Simulation summary

| compound | system | functional | remark | ΔZPE‡ (relative to the adsorbed state) [eV] | zero-point vibrational energy (ZPVE) contribution to the transition state energy relative to isolated reactants [eV] | ΔZPE for reactant adsorption [eV] | zero-point energy correction to the reaction energy from separated reactants to separated products [eV] |
|---|---|---|---|---|---|---|---|
| 4H-SiC(0001):H (1 H per top Si) | etch step (*C)3SiH + H2O(g) → (*C)3Si(OH) + H2(g) (H2O replacing H), periodic slab with a lateral area of 0.98 nm² | r²SCAN+rVV10 | on the hexagonally stacked one of this polytype's two terraces | -0.05 | -0.03 | 0.01 | -0.16 |